Computed values

amorphous Hf61Si39 oxide | r²SCAN (remark: a learned potential made the glass) | low-frequency dielectric constant: 12.3
hafnium oxide glass | r²SCAN (remark: a learned potential made the glass) | low-frequency dielectric constant: 20.1
Ge–Te–Se glass (25 at.% Ge, 45 at.% Te and 30 at.% Se) | r²SCAN (remark: a learned potential made the glass) | low-frequency dielectric constant: 16.5
AlLaNbOx glass (Al:La:Nb = 61:27:12) | r²SCAN (remark: a learned potential made the glass) | low-frequency dielectric constant: 15.3
TaLaNbOx glass (Ta:La:Nb = 50:25:25) | r²SCAN (remark: a learned potential made the glass) | low-frequency dielectric constant: 20.5
Ge–As–Te–S glass (37 at.% Ge, 22 at.% As, 30 at.% Te and 11 at.% S) | r²SCAN (remark: a learned potential made the glass) | low-frequency dielectric constant: 19.2
Ag–Si–S glass (8 at.% Ag, 29 at.% Si and 63 at.% S) | r²SCAN (remark: a learned potential made the glass) | low-frequency dielectric constant: 7.05
Si–N–O–H glass (33 at.% Si, 27 at.% N, 10 at.% O and 30 at.% H, 2.539 g/cm3) | r²SCAN (remark: a learned potential made the glass) | low-frequency dielectric constant: 6.69